Simulation summary

Calculations on a complex of nitrogen incorporated on the oxygen sublattice and silicon incorporated on the hafnium sublattice in ferroelectric orthorhombic HfO$_2$ (charge 0, spin 1/2, on the O site with 3 Hf at a mean 2.10 Å, about C1 symmetry, nucleus: O with 1 Si at 1.97 Å and 3 Hf at 2.14 to 2.30 Å, 2.64 Å from the atom with the most spin) with r2SCAN on HSE06 geometries (remark: this charge is never the stable one; the electron may be partly the host's own) yield a quadrupole coupling eQVzz/h of ¹⁷O of -1.81 MHz and a net spin on the atom (in its Voronoi cell) of 0.025 electrons. Calculations on a complex of nitrogen incorporated on the oxygen sublattice and phosphorus incorporated on the silicon sublattice in hafnon (HfSiO$_4$) (charge -1, spin 1/2, about C1 symmetry, nucleus: O with 1 Si at 1.61 Å and 2 Hf at 2.17 to 2.18 Å, 2.17 Å from the atom with the most spin) with r2SCAN on HSE06 geometries (remark: this charge is never the stable one; the sign means little, as η is near 1) yield a quadrupole coupling eQVzz/h of ¹⁷O of 2.50 MHz.